DFT results

When interstitial F segregated to the (103)[010] STGB of C11b-structured MoSi$_2$ (one segregated atom for every 0.99 nm² of boundary) is calculated with GGA-PBEsol (remark: not checked against measurements), the segregation energy from an interstitial site in bulk MoSi2 (negative if bound) (most stable site) is -1.62 eV.

We ran RPBE on interstitial fluorine at the coincidence boundary between the (110) face of tetragonal MoSi$_2$ and the N-terminated TiN(111) surface (1 solute per 0.71 nm², 4:9 surface unit cell match, twist angle 0.1°, TiN strain 0.9% and 0.6%) (remark: not checked against measurements; an idealized interface, with no sites tried inside the TiN) and found that its segregation energy from an interstitial site in bulk MoSi2 (negative if bound) (most stable site) is -5.14 eV.